DFT results

HSE predicts that Pb replacing Sn (Pb<sub>Sn</sub>) (next to 4 S and 2 Se) in a sheet of HfS<sub>3</sub>Se<sub>3</sub>Sn<sub>2</sub> (16.7% Pb-doped) has a VBM depth below vacuum of 6.64 eV.
r2SCAN+D3(BJ) gives a sheet of SeTeZr (space group P6<sub>3</sub>mc) (1L) a VBM depth below vacuum of 5.01 eV.
r²SCAN gives a BiCl<sub>6</sub>CsPb(11-20) slab (space group P312) (7.3 Å thin film) a VBM depth below vacuum of 7.06 eV.
MGGAC predicts that a (10-10) film of Rb2NaRhBr6 (about 13 Å thick (on the ordered crystal's own axes), with K for the outermost Rb) has a VBM depth below vacuum of 6.29 eV.
HISS gives a HgTe<sub>2</sub>Zn(100) slab (space group Pna2<sub>1</sub>) (7.7 Å thin film) a VBM depth below vacuum of 5.80 eV.
r2SCAN+D3(BJ) predicts that an AlGa<sub>3</sub>InSb<sub>5</sub>(010) slab (space group Cm) (6.6 Å thin film) has a VBM depth below vacuum of 4.90 eV.
HSE gives a sheet of O<sub>3</sub>SnZr (space group R-3) (2-layer) a VBM depth below vacuum of 5.49 eV.
r2SCAN+SOC gives a F<sub>4</sub>La<sub>2</sub>S<sub>2</sub>Sr(100) slab (space group I4/mmm) (8.0 Å thin film) a VBM depth below vacuum of 5.10 eV.
r2SCAN+D3(BJ) gives a sheet of Mo<sub>3</sub>S<sub>10</sub>Ti<sub>2</sub> (space group Cm) (1L) a VBM depth below vacuum of 6.27 eV.
PBE0@PBE predicts that a sheet of BiSbSeTe<sub>2</sub> (space group Cm) (1L) (remark: doubtful) has a VBM depth below vacuum of 6.07 eV.
HSE gives a sheet of Ga<sub>5</sub>InSe<sub>3</sub>Te<sub>3</sub> (remark: doubtful) a VBM depth below vacuum of 5.75 eV.
LDA gives the (001) surface of monoclinic NaSbS2 (space group C2/c) (8.5 Å film) a VBM depth below vacuum of 4.91 eV.
r²SCAN gives the (110) surface plane of BeH<sub>2</sub> (beryllium hydride) (space group I-42d) (8.3 Å thin film) a VBM depth below vacuum of 7.88 eV.
HSE gives a sheet of HfPt<sub>2</sub>Se<sub>8</sub>Ti (remark: doubtful) a VBM depth below vacuum of 5.73 eV.
GGA-PBEsol predicts that a barite-type barium chromate(100) slab (9.0 Å thin film) has a VBM depth below vacuum of 5.65 eV.
r²SCAN predicts that a Cl<sub>2</sub>F<sub>2</sub>Fr<sub>2</sub>Hg(100) slab (space group I4/mmm) (9.9 Å thin film) has a VBM depth below vacuum of 5.67 eV.